DFT results

rhombohedral yttrium scandium nitride YSc$_2$N (space group R-3m, No. 166), (11-20) face, slab thickness = 8.1 Å; PBEsol; surface energy 1.4 J/m2
orthorhombic barium copper oxide Ba$_2$CuO$_3$ (space group Immm, No. 71), (100) face, slab thickness = 7.5 Å; HSE06; density of states within about 0.2 eV of the Fermi level 0.216 states/eV per atom
triclinic magnesium cadmium mercury telluride MgCd$_3$Hg$_2$Te$_6$ (space group P1, No. 1), indium-for-mercury substitution (site 1 of 2), 1 in every 4 substituted; PBEsol; theoretical gap between filled and empty levels 0.000 eV
Na2ScCrSe4 (space group P2/m); GAM; largest spin moment on one atom 3.340 μB
BaSrCaRuO6 (space group F-43m); r2SCAN (remark: not the ground state); volume 14 Å³/atom
tetragonal Ti-V-Ru-Ni compound TiV$_3$Ru$_8$Ni$_4$ (space group I4/mmm, No. 139); r2SCAN; density of states within about 0.4 eV of the Fermi level 0.811 states/eV per atom; energy of mixing from VRu2Ni and TiRu2Ni in the P4/mmm structure -1.731 meV/atom
Ag2Si2Tb (space group I4/mmm, tetragonal), (100) facet, 4.1 Å thin film; HSE06 (remark: doubtful: it includes the strain energy of another functional's geometry); surface energy 1.3 J/m2
FeCo3 (space group P-3m1), (10-10) surface, 10.6 Å film; HSE06; theoretical band gap 0.0 eV
orthorhombic aluminum iron silicide AlFe$_9$Si$_6$ (space group Amm2, No. 38), short dopant–dopant distance; PBEsol (remark: doubtful); net spin moment of the cell 22.09 μB; interaction energy of the pair (negative for attraction) 1.017 eV
NiCuTe (space group P4/nmm), (001) surface, 5.8 Å film; r2SCAN; surface energy 0.4 J/m2
triclinic silicon dioxide (space group P1, No. 1), palladium-for-silicon substitution (site 2 of 4), 1 in every 8 substituted; WC (remark: doubtful: it includes the strain energy of another functional's geometry); substitution energy 10.1 eV
tetragonal Ta-W compound Ta$_8$W (space group I4/mmm, No. 139), neutral vacant tantalum site (8-fold site), supercell size: 27 atoms; optB88-vdW; density of states within about 0.4 eV of the Fermi level 1.187 states/eV per atom
tetragonal Hf-Ti-Ga compound HfTi$_2$Ga$_2$ (space group P4/mbm, No. 127), (100) face, slab thickness = 10.8 Å; rev-vdW-DF2; density of states within about 0.2 eV of the Fermi level 1.238 states/eV per atom
tetragonal titanium selenide Ti$_5$Se$_4$ (space group I4/m, No. 87), cerium-for-titanium substitution (12-fold site), 1 in every 15 substituted; HSE06; density of states within about 0.4 eV of the Fermi level 0.494 states/eV per atom
tetragonal yttrium manganese nickel germanide YMnNiGe$_2$ (space group I-4m2, No. 119), (100) face, slab thickness = 4.0 Å; PBEsol; magnetic moment 0.6 μB/atom
trigonal ordered W$_{0.5}$Mo$_{0.5}$SSe$_{0.5}$Te$_{0.5}$ (space group P3m1, No. 156), neutral vacant tellurium site (site 2 of 2), 36-atom cell, chemical potentials of the pure elements; vdW-DF2 (remark: doubtful: it includes the strain energy of another functional's geometry); formation energy -0.5 eV